Sc3GeTe2 [P-3m1], on the lattice of Y3GeTe2 by HISS+SOC => calculated bandgap energy 0.00 eV
RuHfI6 [P-31m] by HSE06+D3 => softest optical mode frequency at q = 0 (negative if unstable) -32.81 cm-1
NiSbTe [Pmn21] by PET-OMat-S (machine-learned potential) => K0 79 GPa
Ga4SnSb2Te [I-42m] by PET-OMAD-S (machine-learned potential) => K0 46 GPa
GaInSc2N4 [C2/m] by PET-OMAD-S+D3(BJ) (machine-learned potential) => formation enthalpy -1.13 eV atom⁻¹
Ge4SSeTe2 [R3m], -1% biaxial strain in the (0001) plane by HSE12s => V/N 24.5 Å3/atom
HgSn2O2Cl2 [C2/m] by r2SCAN+rVV10 => V/N 21.2 Å3/atom
Pt3O8 [R-3] by HISS => V/N 10.2 Å3/atom